Relaxed structures from a DFT study of F on S's site in free-standing monolayer PdS2 (pentagonal)

They can include metastable forms and reference structures, such as a clean host or a free molecule. Learned potentials proposed many of the starting structures, and made any amorphous part.

A slab (FPd24S47, charge +1, net moment 2 μB), relaxed in rev-vdW-DF2:
72
Lattice="16.3053 11.1023 0 -16.3053 11.1023 0 0 0 17" pbc="T T F"
S -1.18 17.85 7.294
S 9.721 6.813 7.421
S 13.715 9.681 7.385
S -2.77 15.044 7.388
S -8.177 15.132 7.446
S -1.171 1.207 7.508
S -8.175 9.554 7.524
S -6.568 12.335 7.476
S -1.129 12.283 7.536
S -12.046 12.361 7.546
S -6.578 6.775 7.602
S 4.278 6.803 7.602
S -2.728 9.523 7.592
S 8.142 9.583 7.557
S 4.283 12.352 7.624
S 9.705 12.359 7.568
S 8.12 15.129 7.603
S 2.685 15.167 7.636
S 4.265 17.918 7.633
S -2.693 3.986 7.685
S 2.671 4.023 7.67
S -1.124 6.749 7.678
S -13.62 9.648 7.72
S 2.687 9.574 7.663
Pd -3.291 17.249 7.942
Pd 7.583 6.186 8.14
Pd 10.336 8.964 8.089
Pd -8.723 11.735 8.137
Pd 12.967 11.755 8.133
Pd -6.021 14.51 8.102
Pd -0.611 14.472 8.122
Pd 4.862 3.413 8.2
Pd -6.02 8.944 8.209
Pd -3.3 11.702 8.177
Pd 7.564 11.734 8.236
Pd 2.061 17.351 8.178
Pd -8.747 6.188 8.257
Pd -3.288 6.151 8.307
Pd 2.141 6.178 8.318
Pd -0.576 8.925 8.299
Pd -11.464 8.965 8.269
Pd 4.861 8.959 8.26
Pd 2.127 11.74 8.286
Pd 4.836 14.521 8.275
Pd 10.282 14.504 8.254
Pd -0.547 3.304 8.361
Pd -14.018 11.789 8.502
Pd -0.704 21.386 8.527
S -0.121 16.681 8.6
S -3.734 19.448 8.603
S -5.435 16.688 8.697
S 1.343 19.535 8.711
S -10.867 11.145 8.836
S -5.466 11.117 8.82
S 10.849 11.094 8.819
S -9.264 13.9 8.781
S -3.874 13.883 8.756
S -3.877 2.761 8.93
S -5.461 5.55 8.925
S 5.448 5.561 8.859
S -3.874 8.326 8.911
S 7.038 8.329 8.858
S -9.284 8.361 8.881
S -0.038 11.103 8.91
S 5.417 11.115 8.923
S 1.521 13.915 8.875
S 6.999 13.891 8.905
S 5.4 16.679 8.925
S -0.005 5.513 8.983
S 1.579 8.336 8.982
S 1.643 2.825 9.075
F -15.57 11.158 9.706

A slab (FPd60S119, charge +1, net moment 2 μB), relaxed in r2SCAN+rVV10:
180
Lattice="32.4444 0 0 0 27.6292 0 0 0 17" pbc="T T F"
S 31.277 23.265 7.303
S 29.676 20.492 7.434
S 29.871 26.197 7.391
S 9.69 1.241 7.492
S 31.296 1.194 7.51
S 8.095 4.016 7.5
S 13.505 4.002 7.536
S 9.684 6.775 7.53
S 24.302 20.56 7.533
S 25.901 23.336 7.471
S 8.081 26.103 7.507
S 13.5 26.1 7.543
S 15.097 1.234 7.551
S 20.504 1.227 7.585
S 25.896 1.236 7.569
S 4.232 1.251 7.557
S 18.911 3.995 7.584
S 24.32 3.994 7.606
S 25.921 6.744 7.647
S 4.257 6.766 7.614
S 15.097 6.765 7.562
S 20.505 6.756 7.601
S 8.082 9.536 7.571
S 13.499 9.53 7.566
S 18.911 9.522 7.599
S 24.321 9.509 7.637
S 4.261 12.287 7.63
S 9.674 12.296 7.578
S 15.089 12.29 7.583
S 20.502 12.28 7.61
S 25.91 12.265 7.638
S 18.904 15.046 7.597
S 24.309 15.03 7.605
S 29.71 15.009 7.616
S 2.664 15.052 7.642
S 8.075 15.059 7.598
S 13.491 15.054 7.584
S 4.257 17.823 7.618
S 9.666 17.818 7.587
S 15.084 17.813 7.585
S 20.496 17.806 7.59
S 25.9 17.793 7.575
S 31.307 17.751 7.554
S 2.658 20.617 7.635
S 8.068 20.584 7.586
S 13.49 20.576 7.574
S 18.904 20.572 7.583
S 9.665 23.335 7.553
S 15.088 23.336 7.568
S 20.501 23.332 7.572
S 4.234 23.36 7.624
S 18.914 26.097 7.582
S 24.334 26.095 7.564
S 2.655 3.997 7.673
S 29.773 3.966 7.695
S 31.332 6.721 7.701
S 2.666 9.516 7.663
S 29.728 9.493 7.674
S 31.313 12.257 7.658
S 2.654 26.178 7.732
Pd 29.175 22.691 7.979
Pd 7.54 0.637 8.138
Pd 29.134 0.641 8.123
Pd 10.24 3.394 8.15
Pd 31.833 19.927 8.137
Pd 26.515 25.489 8.103
Pd 12.942 0.627 8.175
Pd 18.353 0.62 8.221
Pd 23.763 0.613 8.221
Pd 4.833 3.395 8.207
Pd 15.647 3.386 8.202
Pd 21.057 3.378 8.235
Pd 18.351 6.146 8.23
Pd 7.54 6.157 8.186
Pd 12.943 6.153 8.187
Pd 10.235 8.92 8.2
Pd 15.645 8.914 8.219
Pd 7.529 11.683 8.237
Pd 12.938 11.679 8.219
Pd 18.348 11.673 8.242
Pd 10.228 14.446 8.231
Pd 15.64 14.441 8.233
Pd 7.518 17.212 8.244
Pd 12.932 17.206 8.227
Pd 18.345 17.2 8.235
Pd 23.754 17.191 8.229
Pd 29.154 17.174 8.22
Pd 10.222 19.972 8.224
Pd 15.64 19.965 8.225
Pd 21.055 19.96 8.222
Pd 26.453 19.959 8.178
Pd 7.513 22.744 8.217
Pd 12.933 22.732 8.205
Pd 18.35 22.725 8.223
Pd 23.765 22.721 8.175
Pd 2.044 22.789 8.177
Pd 10.229 25.495 8.168
Pd 15.645 25.489 8.207
Pd 21.066 25.483 8.218
Pd 26.469 3.374 8.253
Pd 2.13 6.144 8.318
Pd 23.762 6.139 8.266
Pd 29.184 6.117 8.33
Pd 4.829 8.913 8.261
Pd 21.055 8.906 8.257
Pd 26.466 8.893 8.297
Pd 31.875 8.887 8.337
Pd 2.122 11.671 8.302
Pd 23.757 11.663 8.273
Pd 29.163 11.651 8.302
Pd 4.818 14.445 8.266
Pd 21.051 14.434 8.251
Pd 26.456 14.423 8.266
Pd 31.861 14.417 8.282
Pd 2.112 17.211 8.268
Pd 4.805 19.985 8.26
Pd 4.806 25.5 8.25
Pd 31.906 3.286 8.361
Pd 2.266 0.683 8.505
Pd 31.749 26.81 8.522
S 32.321 22.126 8.623
S 28.746 24.887 8.607
S 27.042 22.136 8.742
S 1.324 24.963 8.691
S 5.403 0.041 8.818
S 10.785 0.022 8.799
S 7.001 2.785 8.794
S 12.382 2.779 8.815
S 10.79 5.541 8.814
S 12.383 8.301 8.843
S 28.6 19.346 8.807
S 6.982 24.908 8.834
S 12.374 24.889 8.831
S 23.225 24.865 8.848
S 27.027 27.616 8.809
S 16.197 0.012 8.851
S 21.615 0.001 8.874
S 28.606 2.739 8.917
S 17.791 2.772 8.863
S 23.204 2.76 8.879
S 5.404 5.536 8.864
S 16.197 5.537 8.856
S 21.608 5.528 8.892
S 27.021 5.51 8.936
S 6.99 8.301 8.866
S 17.79 8.297 8.876
S 23.2 8.289 8.917
S 27.012 11.048 8.943
S 5.39 11.065 8.907
S 10.788 11.068 8.861
S 16.195 11.064 8.873
S 21.604 11.058 8.908
S 1.565 13.827 8.942
S 6.973 13.834 8.894
S 12.378 13.83 8.87
S 17.788 13.826 8.883
S 23.197 13.82 8.905
S 28.601 13.811 8.928
S 5.375 16.6 8.904
S 10.783 16.598 8.876
S 16.194 16.593 8.878
S 21.607 16.59 8.886
S 27.008 16.584 8.885
S 32.404 16.581 8.899
S 1.515 19.374 8.868
S 6.961 19.368 8.885
S 12.373 19.36 8.865
S 17.789 19.354 8.873
S 23.208 19.353 8.854
S 5.368 22.136 8.892
S 10.781 22.128 8.853
S 16.197 22.119 8.863
S 21.623 22.114 8.856
S 17.793 24.878 8.864
S 32.439 5.487 8.984
S 1.582 8.294 8.98
S 28.609 8.274 8.958
S 32.423 11.05 8.962
S 1.641 2.815 9.072
F 0.724 0.059 9.697

A slab (FPd24S47, net moment 1 μB), relaxed in rev-vdW-DF2:
72
Lattice="16.3053 11.1023 0 -16.3053 11.1023 0 0 0 17" pbc="T T F"
S -1.298 1.362 7.584
S -2.805 4.08 7.844
S 2.663 3.984 8.013
S -6.587 6.802 8.015
S -1.151 6.818 7.968
S 4.275 6.777 8.04
S 9.729 6.803 8.044
S -13.595 9.496 7.976
S -8.18 9.565 8.024
S -2.744 9.591 8.035
S 13.649 9.578 8.006
S -12.095 12.313 8.038
S 9.733 12.338 8.031
S -6.593 12.353 8.047
S -8.181 15.114 8.036
S 8.122 15.111 8.042
S 4.317 17.847 8.036
S 2.695 9.557 8.064
S 8.143 9.561 8.055
S 4.295 12.326 8.078
S -1.136 12.361 8.077
S -2.718 15.145 8.07
S 2.705 15.096 8.084
S -1.096 17.944 8.111
Pd -0.653 3.382 8.422
Pd -3.308 6.203 8.623
Pd -14.19 11.651 8.596
Pd 13.055 11.765 8.557
Pd 4.806 3.37 8.693
Pd 2.108 6.147 8.668
Pd -8.729 6.17 8.701
Pd 7.568 6.165 8.693
Pd -11.442 8.917 8.662
Pd 4.853 8.933 8.71
Pd -6.022 8.961 8.681
Pd -0.59 8.955 8.683
Pd 10.315 8.964 8.685
Pd -8.759 11.724 8.673
Pd -3.302 11.746 8.705
Pd 2.135 11.714 8.737
Pd 7.583 11.716 8.715
Pd -6.02 14.513 8.698
Pd -0.573 14.517 8.742
Pd 4.863 14.482 8.734
Pd 10.291 14.507 8.651
Pd -3.269 17.313 8.717
Pd 2.165 17.259 8.737
Pd -0.507 20.041 8.704
F 0.209 21.991 9.118
S 1.455 2.698 9.201
S -3.828 2.816 9.201
S -0.061 5.512 9.236
S 5.403 5.532 9.331
S -5.448 5.564 9.305
S -9.29 8.332 9.349
S -3.864 8.348 9.337
S 1.555 8.304 9.343
S -10.918 11.084 9.32
S -5.462 11.117 9.348
S 10.904 11.125 9.319
S -9.325 13.874 9.33
S -5.436 16.677 9.339
S -3.82 19.485 9.327
S 7.014 8.321 9.359
S -0.026 11.104 9.38
S 5.427 11.088 9.375
S -3.863 13.905 9.362
S 1.58 13.874 9.401
S 7.025 13.874 9.375
S 5.431 16.645 9.378
S 0.008 16.673 9.416
S 1.627 19.428 9.367

A slab (FPd60S119, net moment 1 μB), relaxed in r2SCAN+rVV10:
180
Lattice="32.4444 0 0 0 27.6292 0 0 0 17" pbc="T T F"
S 31.161 1.357 7.568
S 29.65 4.065 7.828
S 25.911 1.242 8.021
S 2.638 3.953 8.042
S 24.291 4.01 8.032
S 25.881 6.785 8.012
S 31.298 6.784 7.97
S 24.297 9.541 8.047
S 29.706 9.547 8.039
S 2.699 26.019 8.005
S 29.811 26.117 8.009
S 4.189 1.188 8.073
S 9.658 1.212 8.102
S 15.079 1.226 8.103
S 20.496 1.238 8.082
S 8.06 3.968 8.093
S 13.482 3.984 8.102
S 18.895 3.997 8.086
S 4.245 6.73 8.079
S 9.656 6.739 8.111
S 15.073 6.752 8.105
S 20.484 6.765 8.077
S 2.667 9.504 8.087
S 8.072 9.496 8.115
S 13.483 9.509 8.109
S 18.892 9.524 8.083
S 4.268 12.266 8.114
S 9.672 12.266 8.125
S 15.08 12.279 8.108
S 20.49 12.294 8.078
S 25.901 12.307 8.062
S 31.314 12.295 8.084
S 2.683 15.036 8.126
S 8.086 15.024 8.131
S 13.492 15.036 8.116
S 18.902 15.051 8.086
S 24.315 15.065 8.068
S 29.726 15.066 8.09
S 4.284 17.787 8.137
S 9.685 17.79 8.129
S 15.09 17.805 8.108
S 20.501 17.821 8.081
S 25.918 17.834 8.076
S 31.333 17.827 8.112
S 2.698 20.546 8.13
S 8.095 20.547 8.127
S 13.5 20.563 8.114
S 18.911 20.578 8.089
S 24.332 20.592 8.065
S 29.754 20.605 8.092
S 4.31 23.278 8.081
S 9.69 23.314 8.106
S 15.092 23.331 8.103
S 20.506 23.346 8.08
S 25.929 23.364 8.054
S 31.373 23.388 8.126
S 8.086 26.073 8.09
S 13.495 26.09 8.106
S 18.91 26.103 8.091
S 24.334 26.115 8.061
Pd 31.788 3.367 8.417
Pd 29.213 0.668 8.537
Pd 2.099 0.535 8.609
Pd 26.455 3.404 8.626
Pd 29.145 6.18 8.602
Pd 7.5 0.597 8.719
Pd 12.929 0.611 8.748
Pd 18.349 0.624 8.737
Pd 23.77 0.635 8.702
Pd 4.766 3.339 8.726
Pd 10.212 3.364 8.747
Pd 15.635 3.379 8.746
Pd 21.049 3.391 8.721
Pd 2.083 6.11 8.683
Pd 7.503 6.115 8.742
Pd 18.34 6.149 8.733
Pd 23.745 6.163 8.688
Pd 4.808 8.881 8.741
Pd 15.635 8.905 8.748
Pd 21.045 8.919 8.718
Pd 26.448 8.93 8.681
Pd 31.849 8.911 8.684
Pd 2.115 11.657 8.749
Pd 18.344 11.676 8.734
Pd 23.752 11.69 8.708
Pd 29.159 11.691 8.711
Pd 21.054 14.447 8.723
Pd 31.867 14.441 8.749
Pd 26.462 14.456 8.718
Pd 18.355 17.203 8.737
Pd 23.767 17.218 8.717
Pd 29.177 17.222 8.734
Pd 15.653 19.959 8.75
Pd 21.066 19.974 8.722
Pd 26.483 19.99 8.713
Pd 18.359 22.729 8.737
Pd 23.779 22.744 8.709
Pd 29.208 22.77 8.723
Pd 4.84 25.443 8.698
Pd 10.236 25.471 8.746
Pd 15.648 25.484 8.746
Pd 21.067 25.498 8.722
Pd 26.499 25.519 8.68
Pd 31.949 25.479 8.707
Pd 12.924 6.134 8.75
Pd 10.221 8.89 8.76
Pd 7.522 11.647 8.767
Pd 12.934 11.66 8.76
Pd 4.828 14.415 8.775
Pd 10.235 14.417 8.773
Pd 15.645 14.432 8.751
Pd 2.131 17.188 8.781
Pd 7.539 17.176 8.782
Pd 12.945 17.188 8.766
Pd 4.845 19.935 8.783
Pd 10.245 19.944 8.769
Pd 31.886 19.98 8.764
Pd 2.162 22.704 8.765
Pd 7.546 22.702 8.765
Pd 12.946 22.715 8.758
F 0.207 27.414 9.112
S 1.433 2.676 9.199
S 28.633 2.816 9.165
S 32.363 5.489 9.232
S 27.072 0.046 9.298
S 23.208 2.788 9.345
S 27.011 5.553 9.274
S 1.535 8.262 9.345
S 23.199 8.313 9.347
S 28.598 8.313 9.319
S 27.008 11.075 9.347
S 27.051 22.149 9.339
S 28.659 24.938 9.315
S 5.345 27.602 9.349
S 16.202 0.008 9.389
S 21.624 0.021 9.364
S 6.929 2.739 9.364
S 12.366 2.761 9.39
S 17.789 2.774 9.382
S 5.346 5.493 9.364
S 10.774 5.515 9.395
S 16.194 5.532 9.39
S 21.607 5.546 9.362
S 6.952 8.266 9.396
S 12.372 8.284 9.401
S 17.789 8.3 9.382
S 5.37 11.031 9.401
S 10.786 11.041 9.409
S 16.199 11.057 9.392
S 21.607 11.071 9.362
S 32.405 11.052 9.375
S 1.563 13.809 9.405
S 6.974 13.799 9.421
S 12.386 13.811 9.413
S 17.798 13.827 9.385
S 23.205 13.841 9.362
S 28.606 13.841 9.372
S 5.39 16.563 9.431
S 10.799 16.57 9.419
S 16.209 16.585 9.393
S 21.619 16.6 9.365
S 27.024 16.609 9.368
S 32.421 16.59 9.412
S 1.581 19.342 9.43
S 6.992 19.329 9.432
S 12.396 19.34 9.414
S 17.806 19.355 9.386
S 23.219 19.371 9.36
S 28.626 19.38 9.371
S 0.008 22.131 9.426
S 5.401 22.09 9.417
S 10.8 22.1 9.407
S 16.212 22.112 9.39
S 21.631 22.127 9.361
S 1.624 24.869 9.379
S 6.981 24.858 9.393
S 12.386 24.868 9.4
S 17.802 24.88 9.385
S 23.224 24.894 9.356
S 10.779 27.624 9.392

A slab (FPd24S47, charge -1), relaxed in rev-vdW-DF2:
72
Lattice="16.3053 11.1023 0 -16.3053 11.1023 0 0 0 17" pbc="T T F"
S -1.339 1.369 7.526
S -2.794 4.045 7.821
S -1.134 6.809 7.94
S -6.586 6.793 7.994
S 9.728 6.816 8.034
S -8.187 9.56 7.997
S -2.739 9.593 7.983
S -6.598 12.358 8.003
S -1.125 12.366 8.05
S -8.184 15.12 8.02
S 8.118 15.102 8.045
S -2.701 15.161 8.043
S 2.647 3.968 8.058
S 4.271 6.772 8.06
S -13.608 9.48 8.063
S 2.697 9.552 8.083
S 8.151 9.569 8.093
S 13.719 9.641 8.062
S -12.132 12.311 8.055
S 4.297 12.321 8.112
S 9.738 12.318 8.088
S 2.709 15.093 8.106
S 4.311 17.846 8.079
S -1.081 17.981 8.156
Pd -0.66 3.405 8.43
Pd -3.3 6.19 8.572
Pd -6.02 8.961 8.635
Pd -8.76 11.722 8.644
Pd 13.025 11.779 8.602
Pd 4.798 3.366 8.707
Pd 2.102 6.141 8.694
Pd -8.722 6.165 8.7
Pd 7.569 6.165 8.693
Pd -11.438 8.914 8.691
Pd 4.851 8.926 8.735
Pd -0.595 8.954 8.654
Pd 10.328 8.969 8.703
Pd -14.21 11.634 8.671
Pd -3.296 11.749 8.65
Pd 2.133 11.709 8.749
Pd -6.016 14.517 8.658
Pd -0.569 14.518 8.736
Pd 10.292 14.498 8.652
Pd -3.258 17.325 8.7
Pd 7.581 11.716 8.757
Pd 4.866 14.477 8.762
Pd 2.167 17.249 8.786
Pd -0.479 20.052 8.832
S 1.409 2.681 9.22
S -3.822 2.834 9.223
S -0.073 5.517 9.25
S 5.407 5.525 9.34
S -5.428 5.555 9.271
S -9.272 8.333 9.344
S -3.862 8.346 9.278
S 1.537 8.298 9.347
S -10.915 11.088 9.314
S -5.456 11.116 9.289
S -9.321 13.868 9.31
S -3.859 13.907 9.311
S -5.428 16.678 9.306
S -3.798 19.497 9.313
S 7.014 8.314 9.378
S -0.036 11.101 9.362
S 5.422 11.081 9.413
S 10.908 11.116 9.395
S 1.575 13.867 9.411
S 7.031 13.879 9.397
S 5.444 16.639 9.4
S 0.001 16.665 9.441
F 0.288 21.932 9.396
S 1.651 19.403 9.474

A slab (FPd60S119, charge -1), relaxed in r2SCAN+rVV10:
180
Lattice="32.4444 0 0 0 27.6292 0 0 0 17" pbc="T T F"
S 31.134 1.353 7.532
S 29.653 4.04 7.804
S 31.309 6.776 7.932
S 4.136 1.185 8.047
S 9.647 1.211 8.006
S 15.08 1.225 8.021
S 20.503 1.236 8.045
S 8.046 3.959 8.019
S 13.48 3.98 8.015
S 18.899 3.998 8.025
S 24.294 4.011 8.005
S 4.229 6.718 8.029
S 9.647 6.733 8.022
S 15.074 6.749 8.024
S 20.49 6.763 8.029
S 25.889 6.78 7.988
S 2.653 9.491 8.031
S 8.062 9.485 8.028
S 13.483 9.504 8.019
S 18.896 9.524 8.018
S 24.298 9.542 8.005
S 29.699 9.548 7.983
S 4.263 12.259 8.026
S 9.669 12.259 8.023
S 15.083 12.276 8.02
S 20.496 12.294 8.022
S 25.905 12.308 8.019
S 31.314 12.295 8.018
S 2.68 15.032 8.039
S 8.084 15.016 8.023
S 13.496 15.032 8.017
S 18.909 15.053 8.017
S 24.32 15.071 8.018
S 29.726 15.072 8.028
S 4.281 17.789 8.05
S 9.685 17.787 8.018
S 15.095 17.804 8.015
S 20.508 17.824 8.019
S 25.923 17.843 8.026
S 31.334 17.837 8.05
S 8.094 20.542 8.022
S 13.506 20.561 8.013
S 18.923 20.583 8.021
S 24.346 20.608 8.021
S 4.293 23.282 8.048
S 9.687 23.313 7.996
S 15.097 23.331 8.012
S 20.515 23.349 8.028
S 25.939 23.38 8.031
S 8.078 26.067 7.998
S 13.498 26.088 8.011
S 18.92 26.107 8.032
S 25.922 1.228 8.057
S 2.605 3.93 8.054
S 2.696 20.546 8.076
S 29.771 20.629 8.058
S 2.674 26.002 8.066
S 24.354 26.133 8.062
S 29.887 26.184 8.082
S 31.387 23.431 8.164
Pd 31.776 3.39 8.419
Pd 7.491 0.591 8.632
Pd 29.187 0.687 8.587
Pd 26.455 3.402 8.619
Pd 29.15 6.171 8.556
Pd 26.448 8.931 8.643
Pd 31.841 8.913 8.631
Pd 10.234 25.469 8.64
Pd 2.073 0.516 8.674
Pd 12.926 0.608 8.654
Pd 18.348 0.625 8.675
Pd 23.768 0.644 8.703
Pd 4.748 3.333 8.691
Pd 10.204 3.36 8.656
Pd 15.632 3.377 8.667
Pd 21.047 3.392 8.681
Pd 2.071 6.104 8.669
Pd 7.497 6.106 8.667
Pd 12.921 6.13 8.661
Pd 18.339 6.149 8.669
Pd 23.748 6.165 8.657
Pd 4.8 8.874 8.672
Pd 10.215 8.884 8.666
Pd 15.633 8.902 8.666
Pd 21.046 8.919 8.667
Pd 7.52 11.64 8.671
Pd 2.114 11.653 8.675
Pd 12.933 11.656 8.664
Pd 18.346 11.676 8.664
Pd 23.755 11.693 8.661
Pd 29.162 11.695 8.654
Pd 4.827 14.409 8.678
Pd 10.234 14.412 8.665
Pd 15.646 14.43 8.662
Pd 21.058 14.449 8.664
Pd 31.868 14.443 8.677
Pd 26.466 14.461 8.667
Pd 2.133 17.183 8.703
Pd 7.541 17.169 8.675
Pd 12.947 17.185 8.662
Pd 18.358 17.205 8.662
Pd 23.772 17.225 8.663
Pd 29.181 17.23 8.673
Pd 4.849 19.931 8.705
Pd 10.247 19.94 8.658
Pd 15.656 19.958 8.659
Pd 21.073 19.977 8.664
Pd 26.494 19.998 8.668
Pd 31.895 19.983 8.725
Pd 7.549 22.695 8.67
Pd 12.948 22.713 8.655
Pd 18.363 22.731 8.668
Pd 23.786 22.755 8.674
Pd 29.221 22.789 8.709
Pd 4.84 25.439 8.668
Pd 15.648 25.484 8.662
Pd 21.07 25.5 8.681
Pd 26.517 25.531 8.688
Pd 2.164 22.692 8.765
Pd 31.982 25.489 8.845
S 1.387 2.661 9.209
S 28.637 2.84 9.184
S 27.028 5.547 9.246
S 32.352 5.499 9.232
S 16.197 0.006 9.312
S 21.615 0.02 9.342
S 6.922 2.725 9.291
S 12.359 2.756 9.297
S 17.784 2.776 9.313
S 23.204 2.8 9.322
S 5.343 5.489 9.307
S 10.769 5.512 9.302
S 16.19 5.529 9.313
S 21.607 5.545 9.32
S 1.522 8.261 9.302
S 6.945 8.258 9.317
S 12.366 8.279 9.307
S 17.784 8.301 9.311
S 23.198 8.318 9.306
S 28.599 8.316 9.27
S 5.369 11.028 9.314
S 10.783 11.037 9.309
S 16.197 11.055 9.309
S 21.609 11.072 9.31
S 27.016 11.076 9.3
S 32.406 11.057 9.313
S 1.565 13.808 9.325
S 6.974 13.793 9.318
S 12.384 13.808 9.31
S 17.796 13.829 9.308
S 23.208 13.847 9.31
S 28.611 13.847 9.315
S 5.394 16.558 9.33
S 10.798 16.566 9.307
S 16.209 16.584 9.304
S 21.623 16.603 9.306
S 27.031 16.615 9.313
S 32.424 16.59 9.34
S 7.001 19.32 9.332
S 12.395 19.337 9.307
S 17.806 19.356 9.308
S 23.227 19.379 9.305
S 28.638 19.388 9.319
S 5.413 22.082 9.348
S 10.799 22.098 9.294
S 16.211 22.111 9.303
S 21.634 22.128 9.312
S 27.059 22.156 9.306
S 6.995 24.85 9.315
S 12.382 24.864 9.296
S 17.8 24.881 9.313
S 23.226 24.9 9.33
S 28.682 24.956 9.311
S 5.34 27.604 9.291
S 10.773 27.621 9.289
S 27.07 0.045 9.364
S 1.591 19.331 9.374
S 0.01 22.12 9.425
F 0.302 27.342 9.429
S 1.661 24.833 9.469
